DFT results

Ti₂NbAl₂ (No. 11) by r²SCAN => E_form -0.36 eV per atom
FePdPt₉Cr₂Te₂₀ (No. 156) by r²SCAN => E_form -0.36 eV per atom
NaLi2Ni(CO3)(PO4) (P21) by r²SCAN+U => E_form -2.15 eV per atom
lead tetraborate (PbB₄O₇) (No. 31) by r²SCANh => E_form -2.44 eV per atom; vs lab value: formation enthalpy = -2858 kJ/mol (298 K)
BiNbSb₂Te₆ (No. 1) by r²SCAN+rVV10 => E_form -0.26 eV per atom
Ta₁₂Mn₁₂C₅ (No. 216), no spin by r²SCAN => E_form -0.16 eV per atom
CaY₅Ni₂N₆ (No. 99) by PBEsol => E_form -1.42 eV per atom
Ba3RuNb4O14F (P4bm) by r²SCAN => E_form -2.92 eV per atom
Au₅Ge₂As₃ (No. 139) by r²SCAN+rVV10 => E_form 0.13 eV per atom
Zn₃ZrO₅ (No. 7) by r²SCAN => E_form -2.17 eV per atom
Ta₂PtSn₃ (No. 123) by r²SCAN => E_form 0.47 eV per atom
indium vanadate (InVO₄) (No. 30) by r²SCAN => E_form -2.22 eV per atom
Fe2Ni2Ir (Cmcm) by r²SCAN => E_form -0.11 eV per atom
Al₆ON₃ (No. 156) by r²SCAN => E_form -1.27 eV per atom
La₂Yb₂Te₅ (No. 63) by r²SCAN+rVV10 => E_form -1.82 eV per atom
LiFe(O₂)₂ (No. 86) by HSE06 => E_form -0.83 eV per atom